Calculated properties

Within LDA, HfCu2In (space group Fm-3m) is found to have a DOS within ~0.2 eV of EF of 0.312 states/eV per atom, a Fermi-surface average of vF of 7.481 10⁵ m/s, a Voigt–Reuss–Hill shear modulus of 58.91 GPa, an E_VRH of 156.4 GPa, a C11 of 196.2 GPa and a C12 of 128.4 GPa.